{"compound": "P63/mmc Ti(10-10) on Pnma SrSnO3(010)", "method": "r2SCAN+rVV10", "remark": "this method failed a lab check: work of separation", "work of separation [J/m²]": 5.14}
{"compound": "Fm-3m YH2(110) on F-43m BeSe(110)", "method": "r2SCAN+rVV10 with HSE06 band edges", "remark": "this method failed a lab check: a barrier's change between two metals on one substrate", "electron barrier [eV]": 0.940, "hole barrier [eV]": 2.40}
{"compound": "YAs/BeTe(110)", "method": "r2SCAN with HSE06 band edges", "remark": "this method failed a lab check: a barrier's change between two contacts on one III–V crystal; this method failed a lab check: a barrier's change between two nitrides or other such compounds on Si or Ge", "electron barrier [eV]": 0.807, "hole barrier [eV]": 1.60}
{"compound": "In0.625Ga0.375As/In0.4375Al0.375Ga0.1875As on InP(001)", "method": "HSE06 + SOC", "electron barrier from the first layer into the second [eV]": 0.454, "hole barrier from the first layer into the second [eV]": 0.210, "computed first layer's gap [eV]": 0.536, "computed second layer's gap [eV]": 1.20}